DFT results

* low-density a-InGaZnO4 (ρ = 5.24 g/cm³), O atom (bonded to 1 In, 1 Ga and 2 Zn; 3.19 Å from the defect) at an O vacancy (charge +2; the missing O was bonded to 1 In, 1 Ga and 1 Zn; nearest metals In at 2.5 Å, Zn at 2.7 Å, Ga at 2.8 Å, Zn at 3.0 Å and In at 3.1 Å): DFT-r2SCAN (remark: not checked against measurements; a learned potential made the glass; without the cell's charged background, about 0.2 eV higher per unit of positive charge; with the core hole its sign may differ) initial-state O 1s binding energy relative to the average for oxygen in the defect-free film 0.68 eV, initial-state contribution to the O 1s binding energy shift, referenced to the same atom with no defect present 0.00 eV